Computed values

With r²SCAN+rVV10 with PBEsol's Born charges and ε∞, we obtain for perovskite (CaTiO3)_8 containing 6 Ca-site La and 6 Ti-site Al (one quasi-random cell, stress-free, space group Amm2, pseudocubic axes a ≤ b ≤ c, single domain at 0 K and fixed strain) (remark: not checked against measurements; r2SCAN+rVV10 overestimates undoped CaTiO3's permittivity) a permittivity between fields of ±1 MV/cm (along a) of 37.0, a polarization induced by 1 MV/cm (along a) of 3.19 μC/cm² and an energy density stored at 1 MV/cm (along a) of 1.60 J/cm³.
With r²SCAN+rVV10, we obtain for wurtzite Al0.75Sc0.25N with 8.33% B on the cation sublattice ((0001) film, in-plane biaxial strain 0%, a single quasi-random Al32Sc12B4N48 configuration) (remark: this method missed its lab check) an optical permittivity perpendicular to c of 4.89 and an optical permittivity along c of 5.09.
Calculations on adsorbed CH3C on the (111) surface of nickel (periodic surface cell of 0.85 square nanometres) with r²SCAN+rVV10//rev-vdW-DF2 (remark: not checked against measurements; its magnetic state may differ from rev-vdW-DF2's) yield a mean formation energy per adsorbate (4.7 per nm², against CH4(g) and H2(g)) of 1.53 eV.
Calculations on the gas-phase reaction InH2(NMe2) → InH2 + NMe2 with PBE0-D3(BJ) yield a In-N distance to the leaving ligand in the reactant of 2.019 Å, a total Wiberg-Mayer bond order to the leaving ligand of 0.99, a relaxed force constant of the bond that breaks of 294 N/m, a Bader charge on the leaving ligand in the reactant of -0.53 e and an electronic dissociation energy to unrelaxed fragments of 272 kJ/mol.
With RPBE on r²SCAN+rVV10 geometries, we obtain for Al adatom on free-standing O-doped 1H-MoS2 monolayer (one upper-face S replaced by O) (remark: not checked against measurements) a barrier to pass through the sheet from where it lands (from above) of 4.07 eV and a barrier to pass through the sheet from where it lands (from below) of 3.54 eV.
Calculations on an In atom (with a share of the trapped electrons; neighbours O at 2.10, 2.25, 2.33 and 2.40 Å; nearest metal In at 2.82 Å; 2.94 Å from the defect) at interstitial H (charge -1; as a hydroxyl; nearest metals In at 2.6 Å, In at 2.7 Å, In at 2.9 Å, In at 2.9 Å and Ga at 3.2 Å) in non-crystalline In–Ga–Zn oxide with [In]:[Ga]:[Zn] = 3:2:1 with HSE06 on r²SCAN geometries (remark: such values missed their lab check, which had only other elements; a learned potential made the glass; it may ionize in a larger cell; metals trap two of the electrons, and in HSE06 such forms are almost never as stable as charge +1) yield a quadrupole coupling C_Q of ¹¹⁵In of -309 MHz and a field-gradient asymmetry η of 0.51.
With optB88-vdW//rev-vdW-DF2, we obtain for SiH3CH3* → CH3* + SiH3* on the Si-terminated ZrSi2(021) surface (c < a < b) (remark: not checked against measurements) a reaction energy (each species adsorbed separately) of -1.18 eV.
Calculations on CH2NH2 on (010)-oriented ScSi with a mixed Sc/Si terminating layer (crystal axes chosen so that c < a < b) with rev-vdW-DF2 yield a net Bader charge on the adsorbate of -0.66 e, a work function change on adsorption (one adsorbate per 1.16 nm²) of -0.07 eV and a highest harmonic wavenumber of the adsorbate of 3354 cm-1.
With HSE06 on r²SCAN geometries, we obtain for an O atom (bonded to 2 In and 1 Ga; 3.27 Å from the defect) at interstitial H (charge -1; as a hydroxyl; nearest metals Ga at 2.4 Å, Zn at 2.5 Å, In at 2.6 Å, Zn at 2.7 Å and Ga at 3.1 Å) in amorphous In-Ga-Zn oxide (In:Ga:Zn = 2:1:1) (remark: such values missed their lab check; a learned potential made the glass; metals trap two of the electrons, and in HSE06 such forms are almost never as stable as charge +1; includes a lasting rearrangement of the glass) a quadrupole coupling C_Q of ¹⁷O of 4.86 MHz.
With ωB97X-D3(BJ), we obtain for gaseous NiH(acac) (name: (acetylacetonato)hydridonickel) a Hirshfeld charge on the Ni atom of 0.32 e, a Hirshfeld charge on the lone H on the central Ni of -0.15 e, a Hirshfeld charge on the acetylacetonato ligand of -0.17 e, a Hirshfeld spin population on the Ni atom of 1.73, a Hirshfeld spin population on the lone H on the central Ni of 0.11 and a Hirshfeld spin population on the acetylacetonato ligand of 0.17.
With HSE06-D3(BJ)//r²SCAN+rVV10, we obtain for the reaction [C6H4N3]* + Mo(CO)6 → [C6H4N3]Mo(CO)5* + CO at a full inhibitor layer of benzotriazole (bound by benzotriazole + OH* → C6H4N3* + H2O; 3.6 per nm²) on OH-terminated amorphous Al2O3 (7.2 OH nm⁻²) (1.11 nm² periodic slab model) (remark: not checked against measurements; one patch of a glass that a learned potential made; the slab has a lower form) a transition-state energy (relative to the separated reactants) of 1.19 eV, an activation barrier (from the adsorbed state) of 1.83 eV, a reaction energy (from the separated reactants to the adsorbed products) of 0.31 eV and a reaction energy (from the separated reactants to the separated products) of 0.51 eV.
Calculations on Si-site vanadium in disilicon dinitride oxide (Cmc21) with hybrid DFT (HSE06) (remark: this method missed its lab check on levels) yield an emission width at 300 K (hole capture at charge -1) of 0.75 eV.
With ωB97X-D3(BJ), we obtain for gaseous Zr(NH2)2(NMe2)2 (name: diamidobis(dimethylamido)zirconium) a zero-point energy of 5.779 eV.
Calculations on the ε-TaN(10-11) surface reaction Ta(CH3)3(NH2)Cl2(ad) + H(ad) → Ta(CH3)2(NH2)Cl2(ad) + CH4(ad) (N termination) with rev-vdW-DF2 (remark: this method missed its lab check; a bond is so stretched that an adsorbate may be little more than its pieces; a pose with a barely broken bond is lower; the barrier may be far too high, as the path may not begin at the reactant's lowest pose; the path may not begin at the reactant's pose) yield an activation barrier from the separately adsorbed reactants of 1.49 eV.
Calculations on polar Pca2₁ ZrO2 containing Ba on 9.38% of cation sites together with compensating O-site vacancies on 4.69% of O sites (no applied stress, random alloy modelled by one Zr29Ba3O61 SQS, single-domain, axis convention: 1 the longest axis, 3 parallel to P on the fluorite-referenced branch) with DFT (PBEsol) (remark: not checked against measurements; the polar phase is strongly distorted) yield a piezoelectric constant e33 of -0.96 C/m², a piezoelectric constant e31 of -0.02 C/m², a piezoelectric constant e32 of -1.07 C/m², a piezoelectric constant e15 of 0.27 C/m² and a piezoelectric constant e24 of 0.45 C/m².
Calculations on a Cl atom (in BCl2; bonded to B; one of 2 alike) of the adsorbed product of the step O-H* + BCl3 → O-BCl2* + HCl on Ge(100)-(2×1):H,OH with one of each on every dimer and all OH along the same edge of the row (adsorbed at a surface density of 0.78 × 10¹⁴ per cm²) with HSE06 ΔSCF on r²SCAN+rVV10 geometries (remark: its lab check passed, but had no case like this; the product may have lower forms) yield a core-level Cl 2p3/2 binding energy (from the vacuum level of the adsorbate-free surface, calibrated to one measured line) of 204.77 eV.